Zn2OSe in I-42d by r2SCAN -> highest principal lattice thermal conductivity (LTC) at 300 K from an r2SCAN phonon BTE calculation 12.27 W/(m K)
ordered CaTe0.5Se0.5 in R-3m, No. 166, temperature: 300, grain: 20 by r²SCAN+rVV10 -> highest principal lattice thermal conductivity (LTC) at 300 K from an r2SCAN phonon BTE calculation 7.18 W/(m K), isotope-pure κ_ph at T = 300 K, averaged over directions (BTE, r2SCAN) 7.18 W/(m K), r2SCAN BTE 4ph share of heat-carrying phonon scattering at T = 300 K 9.0 %, phonon mean free path at 50% cumulative lattice thermal conductivity at 300 K (BTE, r2SCAN) 34.6 nm, lattice contribution to the thermal conductivity along a at 300 K (Boltzmann transport, r2SCAN functional) 6.63 W/(m K), component of the lattice thermal conductivity tensor along b at 300 K (DFT-r2SCAN, BTE) 6.63 W/(m K)
CuAlTeS in Cc, No. 9 by r2SCAN -> highest principal lattice thermal conductivity (LTC) at 300 K from an r2SCAN phonon BTE calculation 7.94 W/(m K)
RbLi6SbO6 in R-3m, No. 166 by r2SCAN -> highest principal lattice thermal conductivity (LTC) at 300 K from an r2SCAN phonon BTE calculation 9.70 W/(m K)